Calculated properties

Crystal; Space group; Case; Functional; Remark; Result
hexagonal C1 Si1; P6_3mc; single Shockley stacking fault (3,1) on (0001), 4H polytype, Zhdanov notation read towards the Si face, free-hole concentration p = 10×10²⁰ cm⁻³; HSE06 on r2SCAN geometries; "not checked against measurements; the cell has little or no gap"; fault energy per unit area 13.6 mJ/m²
isolated slab with 6 metal-atom layers built from bulk P42/nmc ZrO2 in the (101) orientation; -; indexed on a 3.6 × 3.6 × 5.2 Å cell, bare, doped with 1 Ti for Zr per 45 Å² cell, dopants in the outermost cation layer; r2SCAN on r2SCAN+rVV10 geometries; the same calculation in r2SCAN+rVV10 missed its lab check; Ti segregation energy relative to the film centre (negative if favourable) -0.061 eV per Ti